Calculated properties

According to r2SCAN, NbSi (space group Pnma) has a degree of elongation of the equilibrium particle shape of 1.26, a particle flatness (Wulff model) of 1.09, a Wulff area fraction of the main facet family of 44 %, a surface energy weighted by Wulff facet area fractions of 1.535 J m⁻², an E_form (5 nm NP) of -0.394 eV/atom and a Wadell sphericity of the Wulff polyhedron of 0.90.
At the r2SCAN level, MgMnGe (space group P4/nmm) shows a degree of elongation of the equilibrium particle shape of 1, a particle flatness (Wulff model) of 1.2, a Wulff area fraction of the main facet family of 44 %, a surface energy weighted by Wulff facet area fractions of 0.978 J m⁻², an E_form (5 nm NP) of -0.164 eV/atom and a Wadell sphericity of the Wulff polyhedron of 0.93.
At the r2SCAN+rVV10 level, Lu₄Hf₃O₁₂ (space group P1̄) shows a degree of elongation of the equilibrium particle shape of 1.07, a particle flatness (Wulff model) of 1.07, a Wulff area fraction of the main facet family of 26 %, a surface energy weighted by Wulff facet area fractions of 1.35 J m⁻², an E_form (5 nm NP) of -3.764 eV/atom and a Wadell sphericity of the Wulff polyhedron of 0.859.
According to r2SCAN, Ir3Si4 (space group Pnma) has a degree of elongation of the equilibrium particle shape of 1.18, a particle flatness (Wulff model) of 1.059, a Wulff area fraction of the main facet family of 36 %, a surface energy weighted by Wulff facet area fractions of 1.79 J m⁻², an E_form (5 nm NP) of -0.497 eV/atom and a Wadell sphericity of the Wulff polyhedron of 0.92.